DFT results

formula & space group & case & theory & remark & highest-frequency Γ mode without LO–TO splitting [cm-1] \\
\hline
tetragonal ZrTaIr$_{6}$ intermetallic & P4/mmm, tetragonal & - & GGA-PBEsol & without LO-TO splitting & 224 \\
monoclinic Hf$_{3}$Se$_{4}$Te$_{2}$ & C2/m, monoclinic & -1.5% isotropic strain within the (100) plane & rVV10 & without LO-TO splitting & 201 \\
tetragonal Rh$_{2}$PdZn$_{3}$ intermetallic & P4/mmm, tetragonal & - & r²SCAN & without LO-TO splitting & 226 \\
full-Heusler TaFe$_{2}$Ga & - & - & r²SCAN & without LO-TO splitting & 303 \\